Task: estimate the mBEEF result for Ir substituting for Co in Nb3Co (space group Pm-3n) (1 in 8) (remark: doubtful: it includes the strain energy of another functional's geometry).
Answer: substitutional energy -1.75 eV